[DFT-PBEsol] LaYNi₄Ga₂ in P6̄m2, #187, Zn_Ni defect (next to 3 Ga, 1 La, 3 Ni and 3 Y), 1 in 16: ΔE_sub = 0.28 eV
[DFT (LDA)] Mo₄C₃Si in Pmm2, #25: DOS near E_F (about ±0.4 eV) = 0.367 states/eV per atom
[mBEEF] Sn₂Pt₂S₇Te in Cm, #8, neutral V_S defect (site 1 of 5), 24-atom cell, from the pure elements (remark: doubtful: it includes the strain energy of another functional's geometry): E_form = 1.48 eV
[HSEsol] (1 0 0)-oriented CaPtAl surface in Pnma, #62, 3.5 Å film (remark: doubtful): DOS near E_F (about ±0.2 eV) = 0.377 states/eV per atom